crystal  space group  functional  result
Cr(PO4)F  P-1, No. 2  r2SCAN+U  P–O nearest-neighbor distance 1.52 Å; Cr–O nearest-neighbor distance 1.86 Å; Cr–F nearest-neighbor distance 1.91 Å
manganese gold selenide (MnAuSe2)  R-3m, No. 166  r2SCAN  Au–Se nearest-neighbor distance 2.41 Å; Mn–Se nearest-neighbor distance 2.57 Å